formula	space group	system	method	formation energy [eV per atom]
CsNa4Hg intermetallic	I4/mcm, No. 140	-	r²SCAN	-0.08
Na(BH4)2	Fm-3m, No. 225	-	r²SCAN	0.08
KIn(CN2)2	C2/c, No. 15	-	r²SCAN	-0.27
cesium copper molybdenum selenide CsCuMoSe4	I-4, No. 82	-	r²SCAN	-0.77
ordered Sr0.5Ca0.5S	P4/nmm, No. 129	-	r2SCAN+rVV10	-2.46
Li3Al3Se4S2	Fdd2, No. 43	-	r2SCANh	-1.37
Ba2B2O3F4	R32, No. 155	-	HSE06	-3.31
cobalt tantalum oxide CoTaO4	I4_1md, No. 109	spin-restricted	r2SCAN+U	-2.30